Simulation summary

* As2Ga5N2Sb in Cm: PET-MAD-S 1.6 (machine-learned potential) Debye temperature derived from elastic moduli 359.0 K